Computed values

[vdW-DF] strontium rhodium indium arsenide Sr2Rh4InAs3 (space group P-4m2, #115), point defect V_Rh^{0} (site 1 of 3), 30-atom cell: density of states N(E) averaged over approximately EF ± 0.4 eV = 0.577 states/eV per atom
[GGA-PBEsol] manganese nitride Mn4N3 (space group I4/mmm, #139), point defect Cr_Mn (5-fold site), 1 in 20: substitution energy = -0.33 eV
[OFR2] calcium hafnium nitride CaHfN2 (space group R-3m, #166), point defect C_N, 1 in 14: theoretical widest band gap in the vicinity of the Fermi level = 0.429 eV, theoretical highest occupied to lowest unoccupied eigenvalue gap = 0.000 eV
[HSE06] Zr-Pd-Ga compound Zr2PdGa (space group P4/mmm, #123), (110) surface, 6.4 Å film: electron work function = 3.97 eV
[rVV10] 2H beta-GaSe, point defect Fe_Ga, 1 in 16: total spin moment per cell = 3.088 μB, largest local magnetic moment (spin contribution) = 2.835 μB
[TPSS] tungsten telluride WTe2, point defect Se_Te in a sheet, 12.5% Se: theoretical widest band gap in the vicinity of the Fermi level = 1.147 eV, theoretical highest occupied to lowest unoccupied eigenvalue gap = 1.147 eV
[HSE06] barium indium bismuth antimonide Ba3In2Bi2Sb2 (space group Cm, #8): density of states N(E) averaged over approximately EF ± 0.4 eV = 0.133 states/eV per atom
[r²SCAN] Ta3NbAu2 (space group Fmm2): cell volume per atom = 18.2 Å³ per atom
[HISS] Mn-Al compound MnAl3 (space group I4/mmm, #139): density of states N(E) averaged over approximately EF ± 0.4 eV = 0.329 states/eV per atom, spin polarization around the Fermi energy = -3.97 %, largest local magnetic moment (spin contribution) = 3.773 μB
[GGA-PBEsol] VLiSi2O6 pyroxene, (001) surface, 9.9 Å film: density of states N(E) averaged over approximately EF ± 0.2 eV = 0.280 states/eV per atom, spin polarization around the Fermi energy = 100 %, largest local magnetic moment (spin contribution) = 1.724 μB
[BEEF-vdW] B20 AlPt (space group P2_13, #198), point defect Cu_Al, 1 in 16: density of states N(E) averaged over approximately EF ± 0.4 eV = 0.310 states/eV per atom
[HSE06] molybdenum cobalt nickel silicide MoCoNi2Si5 (space group I-4m2, #119), point defect Ni_Co^{0}, 45-atom cell: density of states N(E) averaged over approximately EF ± 0.4 eV = 0.289 states/eV per atom